DFT results

At the r2SCAN+rVV10 on rescaled rev-vdW-DF2 geometries level, Ag in place of one Ir atom 0.7 Å below the stepped Ir(211) surface (remark: the same calculation in rev-vdW-DF2 missed its lab check on pure metals) shows a formation energy of substitutional Ag on the Ir site (referenced to the elemental solids) of 0.24 eV and an energy of segregation from the corresponding site 4.6 Å deep to this site (negative if favorable) of -1.35 eV. According to PBEsol + a Boltzmann-Landauer line model, a polycrystalline L12 Al3Sc interconnect line with a 1 nm nonconducting liner (trench twice as deep as wide, 295 K, diffuse (p = 0) walls, grain length equal to conductor width) (remark: not checked against measurements; some of the line model's inputs missed their lab checks; the grain boundaries' resistance may depend on the cell) has a per-length wire resistance in a 8 nm wide trench of 5700 Ω/μm, a per-length wire resistance in a 10 nm wide trench of 2650 Ω/μm, a per-length wire resistance in a 15 nm wide trench of 723 Ω/μm, a per-length wire resistance in a 20 nm wide trench of 305 Ω/μm, a per-length wire resistance in a 50 nm wide trench of 24.9 Ω/μm and a per-length wire resistance in a 12 nm wide trench of 1460 Ω/μm.